Calculated properties

Q: What does r2SCAN meta-GGA give for AcBa₂RbF₈ (No. 119)?
A: The hole mass (in the ab plane) is 12 m_e and the hole mass (along c) is 26 m_e.

Task: estimate the r2SCAN+rVV10 result for Ca₂AsP (No. 187).
Answer: hole mass (in the ab plane) 0.64 m_e and hole mass (along c) 0.43 m_e

Task: estimate the r2SCAN+U result for VNbRa₂O₆ (No. 139).
Answer: hole mass (in the ab plane) 6.3 m_e and hole mass (along c) 5.7 m_e

Task: estimate the r2SCAN+rVV10 result for Zr₄HgS₈ (No. 166).
Answer: hole mass (in the ab plane) 0.51 m_e and hole mass (along c) 0.12 m_e

Q: What does r2SCAN meta-GGA give for K₂LiN₃H₆ (No. 84)?
A: The hole mass (in the ab plane) is 20 m_e and the hole mass (along c) is 14 m_e.

Q: What does r2SCAN meta-GGA give for AlLi₃As₂ (No. 72)?
A: The hole mass (along c) is 0.39 m_e, the hole mass (along a) is 0.49 m_e and the hole mass (along b) is 1.1 m_e.

Task: estimate the r2SCAN meta-GGA result for CuRhSe2 (R-3m).
Answer: hole mass (in the ab plane) 1.6 m_e and hole mass (along c) 0.71 m_e

Q: What does r2SCAN meta-GGA give for NZP (NaZr₂P₃O₁₂)?
A: The hole mass (in the ab plane) is 1.6 m_e and the hole mass (along c) is 7.0 m_e.

Q: What does r2SCAN meta-GGA give for Zn₃MgS₄ (No. 121)?
A: The hole mass (in the ab plane) is 0.93 m_e and the hole mass (along c) is 0.94 m_e.

Task: estimate the r2SCAN+rVV10 result for YTmRb₂Te₄ (No. 10).
Answer: hole mass (along a) 0.38 m_e, hole mass (along b) 0.38 m_e and hole mass (normal to the ab plane) 2.6 m_e

Task: estimate the r2SCAN meta-GGA result for Ta₄ThO₁₂ (No. 139).
Answer: hole mass (in the ab plane) 2.9 m_e and hole mass (along c) 3.8 m_e

Q: What does r2SCAN+rVV10 give for C₆H₁₀N₈S₂ (No. 15)?
A: The hole mass (at 2° from a) is 1.3 m_e and the hole mass (at 2° from the normal to the ab plane) is 18 m_e.

Task: estimate the r2SCAN+rVV10 result for PbSnS3 (Pnma).
Answer: hole mass (along a) 0.44 m_e, hole mass (along b) 0.63 m_e and hole mass (along c) 2.2 m_e

Task: estimate the r2SCAN meta-GGA result for Dy6TeO12 (R-3).
Answer: hole mass (in the ab plane) 2.8 m_e and hole mass (along c) 11 m_e

Task: estimate the r2SCAN meta-GGA result for YbO₃H₃ (No. 148).
Answer: hole mass (in the ab plane) 6.4 m_e and hole mass (along c) 6.2 m_e

Q: What does r2SCAN meta-GGA give for La2Te4O11 (C2/c)?
A: The hole mass (at 2° from the normal to the ab plane) is 1.1 m_e, the hole mass (along b) is 2.7 m_e and the hole mass (at 2° from a) is 5.0 m_e.